Within RPBE//r2SCAN+rVV10, the reaction Ru(acac)3 → Ru(acac)2* + acac* (Ru(acac)3 = tris(acetylacetonato)ruthenium) on bare W(110) (1.48 nm² cell) (remark: r2SCAN+rVV10 missed its lab check on barriers; a higher saddle may lie on the way; a lower path may exist; a structure isn't fully relaxed) is found to have a transition-state energy (relative to the separated reactants) of -1.28 eV.
Within rev-vdW-DF2//r2SCAN+rVV10, Mo(CO)6 adsorbed on a full inhibitor layer of (dimethylamino)dimethyl(octyl)silane (bound by SiMe2(nOct)(NMe2) → SiC12H28N* + ½ H2; 1.1 per nm²) on TiN(100) (clean surface) (1.78 nm² supercell) (remark: not checked against measurements) is found to have a molecular adsorption energy (negative if bound) of -0.72 eV.
The reaction [C2H3O2]* + HfCp2Me2 → Me* + [C2H3O2]Hf(C5H5)2Me* (HfCp2Me2 = bis(cyclopentadienyl)dimethylhafnium) at a full inhibitor layer of acetic acid (bound by AcOH → C2H3O2* + ½ H2; 6.7 per nm²) on clean (111) facet of Cu (in-plane cell area 1.48 nm², pressure of the gas 10 Pa) was studied in transition-state theory on rev-vdW-DF2//r2SCAN+rVV10 (remark: not checked against measurements; with estimated vibrations), where its Arrhenius activation energy of the reaction from the adsorbed state (250 °C) equals 1.95 eV, its log10 of the rate constant of the reaction from the adsorbed state in s⁻¹ (250 °C) equals -6.8 and its log10 of the reaction probability per collision (250 °C) equals -22.0.
Within transition-state theory on HSE06-D3(BJ)//r2SCAN+rVV10, the reaction [C2H6N]* + MoCl5 → Cl* + [C2H6N]MoCl4 at a full inhibitor layer of (dimethylamino)trimethylsilane (bound by SiMe3(NMe2) + F* → C2H6N* + SiC3H9F; 2.5 per nm²) on amorphous HfO<sub>2</sub> with a surface F density of 6.7 nm⁻² (in-plane cell area 1.19 nm², pressure of the gas 10 Pa) (remark: not checked against measurements; an unconfirmed saddle; one patch of a glass that a learned potential made; the slab has a lower form; with estimated vibrations) is found to have a Arrhenius activation energy of the reaction from the adsorbed state (400 °C) of 0.42 eV, a log10 of the rate constant of the reaction from the adsorbed state in s⁻¹ (400 °C) of 8.0 and a log10 of the reaction probability per collision (400 °C) of -0.6.
The reaction O-H* + TiI4 → O-TiI3* + HI at a full inhibitor layer of (dimethylamino)trimethylsilane (bound by SiMe3(NMe2) + H* → SiC3H9* + C2H7N; 2.8 per nm²) on amorphous SiO<sub>2</sub> with 4.1×10¹⁴ OH/cm² (in-plane cell area 1.45 nm², pressure of the gas 10 Pa) was studied in transition-state theory on r2SCAN+rVV10 (remark: not checked against measurements; one patch of a glass that a learned potential made; the slab has a lower form; with estimated vibrations), where its log10 of the net rate per site in s⁻¹, ignoring competing reactions (250 °C) equals -20.9, its log10 of the net rate per site in s⁻¹, ignoring competing reactions (400 °C) equals -16.7 and its log10 of the net rate per site in s⁻¹, ignoring competing reactions (550 °C) equals -14.0.
Within HSE06-D3(BJ)//r2SCAN+rVV10, MoO2Cl2 adsorbed on a full inhibitor layer of 3-hexyne (bound by hexyne + H* → C6H11*; 2.7 per nm²), less one molecule per cell, on model native oxide of W: a-WO<sub>3</sub>, 4.1 OH nm⁻² (1.46 nm² supercell) (remark: not checked against measurements; one patch of a glass that a learned potential made) is found to have a molecular adsorption energy (negative if bound) of -0.76 eV.
Within transition-state theory on optB88-vdW//r2SCAN+rVV10, the reaction Hf(NMe2)4 → Hf(NMe2)3* + NMe2* (Hf(NMe2)4 = tetrakis(dimethylamido)hafnium) at a full inhibitor layer of 1-octanethiol (bound by OctSH → C8H17S* + ½ H2; 5.7 per nm²), less one molecule per cell, on clean (0001) facet of Ru (in-plane cell area 1.57 nm², pressure of the gas 10 Pa) (remark: not checked against measurements; from a constrained structure, not a true saddle; the final products' energy is unknown; the inhibitors move aside, over an unknown barrier; the reference layer relaxed to a lower form; with estimated vibrations) is found to have a log10 of the net rate per site in s⁻¹, ignoring competing reactions (150 °C) of -63.9, a log10 of the net rate per site in s⁻¹, ignoring competing reactions (250 °C) of -53.0 and a log10 of the net rate per site in s⁻¹, ignoring competing reactions (350 °C) of -45.5.